Computed values

When the gas-phase silylation Rh(acac)(cod) + Si2H6 → Rh(SiH3)(cod) + SiH3OC(CH3)(CHC(CH3)(O)) (acac: acetylacetonate, cod: 1,5-cyclooctadiene) is calculated with r²SCAN-D4//ωB97X-D3(BJ) (remark: not checked against measurements), the ΔHr(T = 298 K) is 116.2 kJ/mol.
When the gas-phase reaction OCHNCO → HCO + NCO is calculated with PBE0-D3(BJ) (remark: not checked against measurements), the ΔHr(T = 298 K) is 397.1 kJ/mol and the reaction entropy change, ΔSr, at 298 K and 1 bar is 162 J/(mol K).
We ran ωB97M(2)//PBE0-D3(BJ) on the gas-phase reaction SiCl3(NMe2) → SiHCl3 + MeN=CH2 (remark: not checked against measurements) and found that its 298 K reaction enthalpy is 169.1 kJ/mol.
When the homogeneous gas reaction GaF3 + SiH3 → GaF2 + SiH3F (abstraction route) is calculated with r²SCAN-D4//ωB97X-D3(BJ), the ΔHr(T = 298 K) is -110.0 kJ/mol.
When the gas-phase silylation InCp + SiH4 → In(SiH3) + CpH is calculated with ωB97M-V//ωB97X-D3(BJ) (remark: not checked against measurements), the ΔHr(T = 298 K) is 153.3 kJ/mol, the Gibbs free energy of reaction at 100 °C and 1 bar is 137.8 kJ/mol, the Gibbs free energy of reaction at 200 °C and 1 bar is 133.6 kJ/mol, the Gibbs free energy of reaction at 300 °C and 1 bar is 129.4 kJ/mol and the Gibbs free energy of reaction at 400 °C and 1 bar is 125.2 kJ/mol.
When the gas-phase oxidative addition Rh(C2H4)Cp + H2 → RhH2(C2H4)Cp is calculated with ωB97M-V//ωB97X-D3(BJ) (remark: this method missed its lab check on transition metals' reaction enthalpies), the ΔHr(T = 298 K) is -110.3 kJ/mol, the Gibbs free energy of reaction at 100 °C and 1 bar is -64.3 kJ/mol, the Gibbs free energy of reaction at 200 °C and 1 bar is -51.4 kJ/mol, the Gibbs free energy of reaction at 300 °C and 1 bar is -38.3 kJ/mol and the Gibbs free energy of reaction at 400 °C and 1 bar is -25.2 kJ/mol.
When the gas-phase reaction cyclo[CH(CH3)CH2CH2CH2CH2] → cyclo[C(CH3)CH2CH2CH2CH] + H2 is calculated with RPBE//PBE0-D3(BJ) (remark: not checked against measurements), the ΔHr(T = 298 K) is 79.3 kJ/mol.
We ran ωB97M-V//ωB97X-D3(BJ) on the gas-phase ligand exchange AlCl3 + SiH(CH3)3 → AlHCl2 + SiCl(CH3)3 (remark: not checked against measurements) and found that its ΔHr(T = 298 K) is 28.4 kJ/mol, its Gibbs free energy of reaction at 100 °C and 1 bar is 26.0 kJ/mol, its Gibbs free energy of reaction at 200 °C and 1 bar is 25.2 kJ/mol, its Gibbs free energy of reaction at 300 °C and 1 bar is 24.3 kJ/mol and its Gibbs free energy of reaction at 400 °C and 1 bar is 23.4 kJ/mol.